Simulation summary

Within SevenNet-l3i5 (machine-learned potential), a neutral Nb-on-Cr antisite in CrNbCN (R3m) (28-atom cell, from the pure elements) is found to have a formation energy of -1.38 eV.
Within HSE06+D3(BJ), neutral antisite S on the Ti sublattice (site 2 of 2) in ZrTi4S10 (P-3m1) (45-atom host supercell, chemical potentials taken from the elemental phases) (remark: doubtful: it includes the strain energy of another functional's geometry) is found to have a formation energy of 5.66 eV.